{"formula": "hexagonal gallium(III) sulfide", "case": "substitutional Rh on the Ga site (site 2 of 2), site fraction 1/12", "xc": "PET-OMat-S+D3(BJ) (machine-learned potential)", "substitution energy [eV]": 1.62}
{"formula": "rhombohedral Ga4Al2N3P3", "sg": "R3", "case": "neutral Ga monovacancy (next to 3 N and 1 P), 24-site supercell", "xc": "LAK", "calculated gap between filled and empty levels [eV]": 0.000}
{"formula": "rhombohedral ScGa3Al2N6", "sg": "R3", "case": "neutral interstitial Ga, 48-atom cell, chemical potentials of the pure elements", "xc": "SevenNet-0 (machine-learned potential)", "formation energy [eV]": 5.11}
{"formula": "tetragonal Ba8Mg", "sg": "I4/mmm", "xc": "PET-OMat-S (machine-learned potential)", "remark": "without LO-TO splitting", "highest zone-center phonon [cm-1]": 120}
{"formula": "Ru4CuAl5", "sg": "P4/m", "case": "(101) surface, 11.0 Å film", "xc": "vdW-DF2", "remark": "doubtful: it includes the strain energy of another functional's geometry", "surface energy [J/m2]": 2.01}
{"formula": "tetragonal Ga6AlAs7", "sg": "I-4m2", "case": "substitutional P on the As site (site 4 of 4), site fraction 1/14", "xc": "HSE06 hybrid DFT", "substitution energy [eV]": -0.12}
{"formula": "tetragonal ZrTaSi", "sg": "P4/nmm", "case": "neutral Zr monovacancy, 24-site supercell", "xc": "optPBE-vdW", "density of states within about 0.4 eV of the Fermi level [states/eV per atom]": 0.607}
{"formula": "tetragonal CaSc2Pt3", "sg": "P4/mmm", "case": "substitutional Cd on the Ca site, site fraction 1/4", "xc": "HSE06 hybrid DFT", "density of states within about 0.4 eV of the Fermi level [states/eV per atom]": 0.399}
{"formula": "rhombohedral ScCr2AlO6", "sg": "R3", "case": "neutral interstitial Li atom, 40-site supercell", "xc": "PBE0", "remark": "doubtful", "calculated widest gap near the Fermi level [eV]": 1.750}
{"formula": "As5P", "sg": "Aem2", "case": "sheet, 1 layer", "xc": "rev-vdW-DF2", "hole mass (harmonic mean over directions) [m_e]": 0.165}
{"formula": "BaSrCuSi2O7", "sg": "P21", "xc": "DFT-LDA", "remark": "doubtful: it includes the strain energy of another functional's geometry", "formation energy [eV/atom]": -2.90}
{"formula": "rhombohedral CaMgAu2", "sg": "R-3m", "case": "(11-20) surface, 4.7-Å-thick slab", "xc": "DFT (PBEsol)", "remark": "doubtful", "work function [eV]": 2.98}